DFT results

[r²SCAN] Pd4Au3Al2 (C2/m): interband ε2 (0.5 eV) = 66, interband ε2 (0.75 eV) = 38, interband ε2 (1 eV) = 24, interband ε2 (1.25 eV) = 17, interband ε2 (1.5 eV) = 18, interband ε2 (2 eV) = 13